Computed values

[ωB97X-D3(BJ)] gaseous SiCl2(NHtBu)⁺, singlet, cation of: (tert-butylamido)dichlorosilicon: energy of zero-point vibrations = 3.931 eV
[r2SCAN ΔSCF on HSE06 geometries] layer of (001)-oriented m-HfO₂ with an amorphous SiO₂ underlayer, Hf atom (bonded to 1 H at 2.00 Å and 7 O at 2.06 to 2.31 Å; bonded to the added H; 4.1 Å into the monoclinic HfO2 from the interface) at interstitial H (charge -1; 4.5 Å into the monoclinic HfO2 from the interface) in a stack (remark: atoms' shifts narrowly missed their lab check; one small model of the interface; the frozen core made Hf's shifts 21% too large in test molecules): Hf 4f BE shift vs. the same atom without the defect = -0.50 eV
[optB88-vdW//rev-vdW-DF2] elementary step SiHF* + * → SiH* + F* on tetragonal WSi₂(112) with Si termination (remark: not checked against measurements; the surface itself rearranges): ΔE_rxn (species adsorbed separately) = -0.32 eV
[transition-state theory on HSE06-D3(BJ)//r2SCAN+rVV10] Si(100)-(2×1), with one H on each dimer atom, carrying the product of MoO2Br2 → MoOBr2(H)* + O* (with what it took from the surface in brackets), H2 adsorbed, 1.18 nm² cell (remark: not checked against measurements): log10(k_des/s⁻¹) for molecular desorption at 150 °C = 12.1, log10(k_des/s⁻¹) for molecular desorption at 250 °C = 12.1, log10(k_des/s⁻¹) for molecular desorption at 350 °C = 12.1, log10(k_des/s⁻¹) for molecular desorption at 450 °C = 12.1
[HSE06 on r2SCAN+rVV10 geometries] Y/Ta co-substituted Pca2₁ HfO₂ (Y on 3.12% of cation sites, Ta on 3.12% of cation sites), stress-free, one quasi-random Hf30YTaO64 cell, uniform polarization reversal with oxygen crossing the cation planes, through Pbcm (remark: not checked against measurements): ferroelectric switching barrier = 195.1 meV per formula unit
[GGA-PBEsol] Rh_2/SiO₂(101) (α-cristobalite, 4.9 Si-CH₃ nm⁻²), unreacted with the surface (remark: the same calculation in r2SCAN+rVV10 missed its lab check; rests on an intact structure that is metastable against reacting with the surface): energy of the heaped or upright form less the flat-lying form = 1.03 eV
[rev-vdW-DF2] SiF₄ on the mixed cobalt/silicon-terminated CoSi (100) surface: change in zero-point vibrational energy (ZPVE) upon adsorption = 0.02 eV, net QTAIM charge on the adsorbate = -0.06 e, Δφ on adsorption at 1.17 nm² per adsorbate = -0.09 eV, top harmonic vibrational frequency of the adsorbed species = 985 cm-1
[optB88-vdW//PBE0-D3(BJ)] gas-phase reaction SiI2(CH3)2 → SiI2CH2 + CH4 (remark: not checked against measurements): molar reaction enthalpy at 298 K = 216.7 kJ mol⁻¹
[r²SCAN] amorphous indium gallium zinc oxide with an atomic ratio of In:Ga:Zn = 1:1:4, 11 O atoms (those within 4 Å of the defect) at an O vacancy holding one H (charge +1; as H on metal; the missing O was bonded to 1 In and 2 Zn; nearest metals Zn at 1.8 Å, In at 2.0 Å, Zn at 3.0 Å, Zn at 3.1 Å and Ga at 3.1 Å) (remark: not checked against measurements; a learned potential made the glass; without the cell's charged background, about 0.2 eV higher per unit of positive charge): mean O 1s ΔBE (initial state, same atoms, defective minus defect-free) = 0.13 eV
[RPBE ΔSCF on r2SCAN+rVV10 geometries] Ru(0001), with a quarter layer of O in hcp hollows (2×2), surface Ru atom (bonded to O and 9 Ru, and to F of the adsorbate; 1.2 Å below the adsorbate-free surface's top heavy atom; one of 3 alike) beside reacted NF3 (split into FN (on Ru) and 2 × F (on Ru)), coverage 0.99 per nm² (remark: its lab check passed, but had no case like this; other products may be lower): Ru 3d5/2 core-electron binding energy (CEBE) from EF on a scale anchored to one measured line = 280.23 eV, Ru 3d5/2 core-level shift with respect to the substrate line = 0.23 eV
[r²SCAN] O vacancy binding two H atoms in amorphous In-Ga-Zn-O (In:Ga:Zn = 2:1:2), 7 sampled sites that can trap electrons, Fermi level at the conduction band minimum (remark: a learned potential made the glass; not checked against measurements): percentage of sites whose stable charge state is +2 = 100 %
[RPBE//rev-vdW-DF2] the reaction CH3CHC* → CH2CHC* + H* on N/Ti-terminated TiN(100) (remark: not checked against measurements): ΔE_rxn (species adsorbed separately) = 1.09 eV
[PBEsol on HSE06 geometries] a-HfO₂/a-InGaZn₄O₇ stack, model's 16 Hf atoms bonded to seven O in the amorphous HfO2 in a stack (remark: atoms' shifts narrowly missed their lab check; one small model of the interface; the frozen core made Hf's shifts 21% too large in test molecules): mean initial-state Hf 4f binding energy shift relative to the average in the amorphous HfO₂ interior = 0.03 eV, minimum Hf 4f binding-energy shift in the initial-state approximation, referenced to the mean line inside the amorphous HfO₂ layer = -0.28 eV, maximum Hf 4f binding-energy shift in the initial-state approximation, referenced to the mean in the amorphous HfO₂ interior = 0.61 eV
[B3LYP-D4/C-PCM with 12 explicit outer waters] aqueous [Sn(C2O4)(OH)2]²⁻, seesaw, singlet, ligand bound by 2 carboxyl O; ligand, in any protonation state: oxalate: mean Sn–O_carboxyl distance = 2.452 Å, average Sn–O distance to the hydroxo ligands = 2.167 Å, number of hydrogen bonds accepted from the solute by outer-shell water molecules = 0.00, H-bond count with outer waters (solute as acceptor) = 8
[HSE06-D3(BJ)//r2SCAN+rVV10] H-terminated Si₀.₅Ge₀.₅(100)-(2×1) with one H per dimer atom, etch step (*Si)SiF3 + HF(g) → *SiH + SiF4(g) (HF breaking the last Si-Si back bond; once the site has reacted with 2 HF), at the Si that starts bonded to F at 1.58, F at 1.59, F at 1.59 and Si at 2.33 Å, whose 2.33 Å bond breaks, 1.22 nm² cell (remark: its k-points omit Γ, so the gap may be too wide; may include the relief of strain in an etched pit; one random arrangement of the alloy): calculated E_LUMO − E_HOMO of the reacted thin slab (surface states counted, any gas product removed) = 2.23 eV, vacuum-referenced energy of the slab's highest occupied state after reaction and desorption of any volatile product = -5.29 eV, E_LUMO of the reacted slab (E_vac = 0, any gas product removed) = -3.06 eV
[r²SCAN] amorphous In-Ga-Zn oxide (In:Ga:Zn = 4:2:3), Zn atom (bonded to 4 O; 2.97 Å from the defect) at interstitial H (charge -1; as a hydroxyl; nearest metals Zn at 2.4 Å, Ga at 2.5 Å, Zn at 3.0 Å, In at 3.2 Å and Ga at 3.3 Å) (remark: such values missed their lab check; a learned potential made the glass; it may ionize in a larger cell; metals trap two of the electrons, and in HSE06 such forms are almost never as stable as charge +1; includes a lasting rearrangement of the glass): ⁶⁷Zn NMR quadrupolar coupling parameter C_Q = 31.0 MHz, asymmetry parameter η of the electric field gradient tensor = 0.30
[RPBE] Al₃Ni₅ (No. 65), Cl substitutional on Al, the 2b Al site, with the a axis shorter than b (remark: not checked against measurements): formation energy relative to the most stable Cl site in the extreme Ni-rich limit, where a native defect has zero formation energy = 0.00 eV, formation energy relative to the most stable Cl site in the extreme Al-rich limit, where a native defect has zero formation energy = 0.34 eV, defect formation energy relative to the lowest-energy Cl site, with chemical potentials halfway between their extremes = 0.00 eV
[r2SCAN+rVV10] tetragonal (P42/nmc) phase of Hf₀.₅Zr₀.₅O₂ doped with Y on 18.8% of cation sites, with 4.69% of the O sites vacant for charge compensation, stress-free, one quasi-random Hf13Zr13Y6O61 cell (remark: this method missed its lab check; the polar phase is strongly distorted; a more distorted form of the stress-free polar phase is lower; the tetragonal cell is distorted, and is tetragonal only on average; nearer to cubic than to tetragonal): relative energy (polar Pca2_1 phase = 0) = -76.6 meV per formula unit
[GGA-PBEsol] polar orthorhombic HfO₂ (space group Pca2₁), stress-free (remark: not checked against measurements): mean optical dielectric constant = 5.14
[optB88-vdW//rev-vdW-DF2] AlClF₂_ads → AlClF_ads + F_ads on aluminum-terminated Al₃Ti(110) (remark: this method puts whole depositions too far uphill): ΔE_rxn (species adsorbed separately) = 0.52 eV
[r²SCAN] O₂ interstitial in amorphous InGaZnO₄ with a low mass density of 5.24 g cm⁻³, charge 0, as a triplet O2 molecule, with O bonded to no metal, and O bonded to no metal (remark: a learned potential made the glass): d(O–O) = 1.205 Å, maximum harmonic wavenumber ν̃_max of the defect atoms, host held fixed = 1604 cm-1, average net Bader charge on that O = -0.03 e
[rev-vdW-DF2 on r2SCAN+rVV10 geometries] one Al atom on free-standing pristine monolayer 1H-WSe₂, at 6% biaxial tension (remark: not checked against measurements; a trap on the path costs more to leave): out-of-plane migration barrier through the layer from the landing site = 1.36 eV
[RPBE] interstitial C at the Σ3 (111)[11̄0] symmetric tilt grain boundary in RuAl with the CsCl structure, one solute atom per 0.62 nm² (remark: not checked against measurements; the fracture surfaces are metastable): Rice-Wang change in work of separation per solute atom, solute at its most stable site on either fracture surface (negative if embrittling) = -2.09 eV
[optB88-vdW//rev-vdW-DF2] the reaction MoO(C2H5)Cl3* → MoOCl3* + C2H5* on Mo(110) (remark: the same calculation in rev-vdW-DF2 missed its lab check; only an estimate, as no saddle converged): reaction barrier measured from the adsorbed reactant = 0.36 eV